Simulation summary

1. gas-phase reaction Al(CH3CH(CH2)CH3)2Cl → AlH(CH3CH(CH2)CH3)Cl + CH3C(CH2)CH3: transition-state theory on ωB97M(2)//PBE0-D3(BJ) with Lindemann falloff (remark: the same calculation in ωB97M-V missed its lab check on main-group rates) log10(k/s⁻¹) at 300 °C and 100 Pa N2 2.0